DFT-PBEsol predicts that the Cu3Au-type Pt3Mn(111) surface (film thickness 8.9 Å) (remark: doubtful) has a DOS near E_F (about ±0.2 eV) of 0.977 states/eV per atom and a spin polarization around the Fermi energy of 4.18 %. BLYP predicts that Mo2Ta3 (Fmmm) has a DOS near E_F (about ±0.2 eV) of 0.777 states/eV per atom. MS2 gives the (010) surface of GeSi4C (Imm2) (7.3 Å film) a DOS near E_F (about ±0.2 eV) of 0.160 states/eV per atom. r2SCAN+rVV10 gives the (11-20) surface of Ta2BP (R-3m) (8.3 Å film) a DOS near E_F (about ±0.2 eV) of 0.501 states/eV per atom.